Calculated properties

When the (010) surface of Mn2HfWO8 (space group Cmmm) (10.5 Å film) is calculated with PBEsol+DMFT (remark: not the ground state), the largest lasting moment of a d shell in the paramagnet is 3.916 μB and the largest instantaneous moment of a d shell is 3.992 μB. When the trigonal Fe-Co-Ni compound FeCo₄Ni(11-20) surface (space group P3m1, trigonal) (4.9 Å thick) is calculated with r2SCAN (remark: doubtful: the cells may differ in a second way, such as a distortion that only some of them made, so their differences needn't come from the stated change), the magnetic moment is 1.91 μB per atom. When As_Si (site 2 of 4) in triclinic Sn₂GeSi₂ (space group P1, triclinic) (site fraction 1/12) is calculated with r2SCAN, the lattice constant a is 4.216 Å, the lattice constant b is 5.964 Å, the lattice constant c is 11.10 Å, the mean distance from the doped site to its 4 nearest neighbours is 2.569 Å and the change in volume per atom is 1.375 %. We ran HSE06 on neutral V_Pd in tetragonal cesium palladium hydride Cs₂PdH₄ (space group P4₂/mnm, tetragonal) (supercell of 28 atoms) and found that its mean outward shift of the defect site's first shell of neighbours is -0.596 Å and its largest shift of a host atom is 2.497 Å.